Q: What does r²SCAN + T-matrix and Boltzmann transport give for Ca on a lattice site in C (Fd-3m) (net charge: -1, unpaired electrons: 1, free-carrier scattering omitted) (remark: this method missed its lab check on dopants that give free carriers; leaves out scattering by the defect's spin or reorientation; rough, as it's largely extrapolated to long waves)?
A: The lattice part of the thermal conductivity at 300 K with 1 × 10²¹ defects per cm³ is 124 W/mK.